First-principles data

bare β-Si3N4(0001), surface N atom (bonded to 2 Si, and to Ti of the adsorbate; 0.3 Å below the adsorbate-free surface's top heavy atom; N-Si 1.70 to 1.75 Å, N-adsorbate Ti 2.13 Å; one of 2 alike) beside reacted Ti(NMe2)4 (split into C6H18N3Ti (on N and Si) and C2H6N (on Si)), coverage 0.67 per nm²; r²SCAN on r²SCAN+rVV10 geometries (remark: the surface is metastable, as it has a lower form; other products may be lower); ground-state q_Bader(N) -2.08 e; Bader charge on N in the core-hole state, including the charge of the hole -1.62 e